DFT results

Compound  Space group  System  Theory  Remark  Density of states within about 0.2 eV of the Fermi level [states/eV per atom]
Mg3Sr4  -  thin film exposing the (110) face, t ≈ 9 Å, outermost Mg atoms replaced with Zn  OFR2  doubtful  0.826
TiPt8  I4/mmm  (100) surface, 4.1 Å film  HSE06 hybrid DFT  -  1.155
LaIrSn3  -  (100) film, about 10 Å thick (on the ordered crystal's own axes), with Al for the outermost Sn  r2SCAN meta-GGA  -  0.502
Ga4Cu2YCa(110) slab  No. 38  thickness t = 8.9 Å  HSEsol  doubtful  0.285